{"compound": "TiGeO4", "space_group": "#113", "system": "neutral O interstitial, 24-atom cell, chemical potentials of the pure elements", "method": "LAK", "remark": "doubtful: it includes the strain energy of another functional's geometry", "E_form [eV]": 2.40}
{"compound": "ordered Ge0.375Si0.625", "space_group": "#38", "system": "neutral Si vacancy (next to 2 Ge and 2 Si), supercell of 32 atoms, under germanium-rich conditions", "method": "r2SCAN meta-GGA", "remark": "doubtful", "E_form [eV]": 3.45}
{"compound": "cobalt diarsenide", "space_group": "#2", "system": "neutral As vacancy (site 2 of 2), supercell of 36 atoms, under cobalt-rich conditions", "method": "SevenNet-l3i5 (machine-learned potential)", "E_form [eV]": 1.66}
{"compound": "quaternary Heusler AlCoFeV", "system": "neutral antisite Co on the Fe sublattice, 32-atom cell, chemical potentials of the pure elements", "method": "DFT (PBEsol)", "E_form [eV]": 0.03}
{"compound": "PbZn", "space_group": "#221", "system": "neutral antisite Zn on the Pb sublattice, supercell of 32 atoms, under lead-rich conditions", "method": "r2SCAN meta-GGA", "remark": "doubtful: it includes the strain energy of another functional's geometry", "E_form [eV]": -0.84}
{"compound": "GaAl2As3", "space_group": "P3m1", "system": "neutral As vacancy (next to 4 Al), 24-atom cell, from the pure elements", "method": "r2SCAN meta-GGA", "E_form [eV]": 4.38}
{"compound": "trisodium bismuthide", "space_group": "#225", "system": "neutral Na vacancy (next to 4 Bi and 4 Na), supercell of 32 atoms, under bismuth-rich conditions", "method": "TPSS", "remark": "doubtful: it includes the strain energy of another functional's geometry", "E_form [eV]": 0.20}
{"compound": "MoPt2Si3", "space_group": "Pmc21", "system": "neutral Mo vacancy, 24-atom cell, from the pure elements", "method": "optB88-vdW", "remark": "doubtful: it includes the strain energy of another functional's geometry", "E_form [eV]": 2.04}